Calculated properties

HSE06 predicts that tetragonal Rb2N3I(1 0 0) (P4/mbm, No. 127) (15.5 Å thick layer) has an ionisation energy of 5.99 eV.

HSE06 gives monoclinic Rb2Te5(0 0 1) (C2/m, No. 12) (15.3 Å thick layer) an ionisation energy of 3.61 eV.

optB88-vdW predicts that the (110) surface of ZnSiSb2 (I-42d) (10.7 Å film) has an ionisation energy of 4.76 eV.

vdW-DF-cx gives hexagonal LuScO3(11-20) (P6_3/mmc, No. 194) (7.0 Å thick layer) an ionisation energy of 4.77 eV.

r2SCAN gives tetragonal YSc2In2N5(1 1 0) (I4/mmm, No. 139) (7.0 Å thick layer) an ionisation energy of 3.90 eV.

TASK gives monoclinic InGa5N6(1 0 0) (C2, No. 5) (14.6 Å thick layer) an ionisation energy of 5.75 eV.

mBEEF predicts that rhombohedral CdAl4Sb4S(11-20) (R3m, No. 160) (4.3 Å thick layer) has an ionisation energy of 5.68 eV.

r2SCAN gives hexagonal BaNiO3(11-20) (P6_3mc, No. 186) (8.4 Å thick layer) an ionisation energy of 5.18 eV.

HSE06 predicts that a two-dimensional crystal of AcTlI has an ionisation energy of 4.07 eV.

r2SCAN predicts that the (001) surface of MgHf2O5 (Cmcm) (10.4 Å film) has an ionisation energy of 5.63 eV.

TASK gives the (001) surface of CeNbO4 (I41/a) (5.6 Å film) an ionisation energy of 3.13 eV.

vdW-DF2 gives trigonal BaCa2Br6(11-20) (P-31m, No. 162) (14.7 Å thick layer) an ionisation energy of 7.22 eV.